DFT results

LAK run on SnGeSi4N8 (Pm), neutral N monovacancy (site 3 of 8), supercell size: 28 atoms (remark: doubtful) finished: total spin magnetic moment of the cell = 0.500 μB, maximum site-projected spin moment = 0.071 μB
SCAN run on Rb2SnF6 (P-3), neutral Rb monovacancy, supercell size: 27 atoms finished: total spin magnetic moment of the cell = 1 μB, maximum site-projected spin moment = 0.076 μB
DFT-PBEsol run on ordered W0.5Mo0.5O3 (P4mm), neutral Mo monovacancy, supercell size: 32 atoms finished: total spin magnetic moment of the cell = 4 μB, maximum site-projected spin moment = 1.354 μB
DFT-PBEsol run on IrCo2NiAl4 (P4/mmm), Ni-site Fe, 1/4 substitution (remark: doubtful) finished: total spin magnetic moment of the cell = 1.491 μB
r2SCAN+D3(BJ) run on SnPtS2Se2 (P3m1), Sn-site Nb, 1/4 substitution (remark: doubtful: the moment doesn't fit the electron count, so bands are partly filled on this k-mesh) finished: total spin magnetic moment of the cell = 0.555 μB, maximum site-projected spin moment = 0.283 μB
PBE+U run on AgCuAl2O4 (P-6m2), N substituting for O (next to 3 Al and 1 Cu), 1 in 16 finished: total spin magnetic moment of the cell = 1 μB, maximum site-projected spin moment = 0.246 μB
DFT-PBE run on CdInAlO4 (Imma), neutral In monovacancy, supercell size: 28 atoms finished: total spin magnetic moment of the cell = 3 μB, maximum site-projected spin moment = 0.361 μB
DFT-PBE run on rock-salt MgS (Fm-3m), S-site Sb, 1/27 substitution finished: total spin magnetic moment of the cell = 0.999 μB, maximum site-projected spin moment = 0.243 μB
DFT-PBEsol run on SnSi4C5 (Cm), neutral Si vacancy (site 4 of 4), 30-atom cell finished: total spin magnetic moment of the cell = 2.002 μB, maximum site-projected spin moment = 0.345 μB
DFT-PBEsol run on ordered MnTe0.5Se0.5 (R-3m), neutral Se monovacancy, supercell size: 28 atoms finished: total spin magnetic moment of the cell = 0.020 μB, maximum site-projected spin moment = 3.877 μB
mBJ run on Hf3ZrO8 (I-42m), Bi substituting for Hf (site 1 of 2), 1 in 6 finished: total spin magnetic moment of the cell = 1 μB, maximum site-projected spin moment = 0.168 μB
DFT-PBE run on ordered CdSe0.2Te0.8 (Cm), Cd-site Mn (site 1 of 5), 1/15 substitution finished: total spin magnetic moment of the cell = 5 μB, maximum site-projected spin moment = 4.756 μB
DFT-PBEsol run on BaLaGaO4 (P212121), Ge substituting for Ga, 1 in 4 finished: total spin magnetic moment of the cell = 1 μB, maximum site-projected spin moment = 0.343 μB
DFT (LDA) run on PtNiF4 (Cmmm), Ni-site Fe, 1/4 substitution (remark: doubtful: the moment doesn't fit the electron count, so bands are partly filled on this k-mesh) finished: total spin magnetic moment of the cell = 3.149 μB, maximum site-projected spin moment = 3.675 μB
DFT-PBE run on ZnAl2O4 (I41/amd), Al-site Pb, 1/8 substitution (remark: doubtful) finished: total spin magnetic moment of the cell = 0.243 μB, maximum site-projected spin moment = 0.062 μB
DFT-PBEsol run on Ba2ScTaO6 (P4/mmm), neutral Ba monovacancy, supercell size: 30 atoms (remark: doubtful) finished: total spin magnetic moment of the cell = 2 μB, maximum site-projected spin moment = 0.265 μB